Compound & Case & Theory & Shortest Pt-Pt distance within the cluster [Å] & Shortest distance to a surface Te atom [Å] & Net Bader charge on the cluster [e] & Net Hirshfeld spin moment on the cluster [μB] & Adhesion energy against the free cluster frozen in this shape (positive if bound) [eV] \\
\hline
monolayer MoTe$_2$ with an adsorbed Pt_5 cluster & lowest-energy flat-lying configuration & r2SCAN+rVV10 & 2.61 & 2.52 & -1.67 & 0.0 & 7.63 \\